DFT results

## OH-covered m-HfO2(001) with 7.6 nm⁻² bridge-bonded OH, after one-for-one Br-for-OH exchange of 1.9 OH nm⁻², 1.05 nm² surface cell
r2SCAN+rVV10 results
remark: from a provisional projection
⟨ICOHP⟩ of Br–Hf bonds, added Br bound to 1 Hf: -3.66 eV
mean bromine–hafnium bond order (ICOBI) for added bromine bound to 1 Hf: 0.66